First-principles data

H on C's site in 3C-SiC (F-43m) (charge +3, no free-carrier scattering, 1e20 defects/cm³) was studied in HSE06 (partly with r2SCAN force constants) + T-matrix and Boltzmann transport (remark: the same calculation in r2SCAN missed its lab check on dopants that give free carriers; from a small supercell, whose images affect the defect strongly; rough, as an atom is too loosely held to be harmonic), where its lattice thermal conductivity at 300 K (with only the defect's mass change) equals 511 W/(m K).
Ba substituting for Al in wurtzite AlN (q = -1, defect density 1×10²⁰ cm⁻³, without phonon-carrier scattering, orientational average) was studied in r2SCAN + T-matrix and Boltzmann transport (remark: this method missed its lab check on dopants that give free carriers), where its lattice thermal conductivity at 300 K (with only the defect's mass change) equals 133 W/(m K).